First-principles data

m-zirconium dioxide, O-site Cl adjacent to Zr-site Ge, charge 0, spin 1/2, on the O site with 3 Zr at a mean 2.09 Å, about C1 symmetry, nucleus: Cl with 1 Ge at 2.43 Å, 2 Zr at 2.44 to 2.53 Å and 2 O at 2.71 to 2.72 Å, part of the defect, 2.43 Å from the atom with the most spin / r2SCAN on HSE06 geometries (remark: this charge is never the stable one; the isotropic part lacks core polarization; in a test radical the isotropic part was over 25% off the all-electron value) / isotropic part of the ³⁵Cl hyperfine interaction: 95.2 MHz / anisotropic ³⁵Cl hyperfine parameter b (A∥ = a + 2b): 13.0 MHz